Calculated properties

formula & method & remark & result \\
\hline
substitutional Hf on a top-layer site of the ferromagnetic Ni(111) surface & rev-vdW-DF2 & - & Hf height above the topmost atoms of the clean surface 0.36 Å; Hf offset from the lattice site 0.36 Å; Hf–Ni NN distance 2.53 Å; Bader charge on Hf 1.34 e; slab magnetic moment change -3.6 μB; largest host-lattice atomic displacement u$_{max}$ 0.05 Å \\
CH$_3$CH$_2$CH$_2$ adsorbed on a Si-terminated ZrSi$_2$(021) slab (axes c < a < b) & optB88-vdW//rev-vdW-DF2 & the same calculation in rev-vdW-DF2 missed its lab check & formation energy relative to CH$_4$(g) and H$_2$(g) 0.81 eV \\